Calculated properties

[PET-OMAD-S (machine-learned potential)] SnGe (Imm2, no. 44): volume = 28.5 Å³ per atom
[DFT-r2SCAN] SnCdGe2N4 (Cm): ⟨d_NN⟩ (Cd site, 3-fold coordination) = 2.359 Å
[DFT-PBE] tungsten mononitride (P6₃mc, no. 186), initial structure: wurtzite: electronic density of states near the Fermi level (within about 0.2 eV) = 0.670 states/eV per atom, mean magnitude of the group velocity on the Fermi surface = 4.016 10⁵ m/s
[DFT (LDA)] Ir₂Ni₆GeSi₇ (Pm, no. 6), +1% (001) biaxial strain: electronic density of states near the Fermi level (within about 0.4 eV) = 0.275 states/eV per atom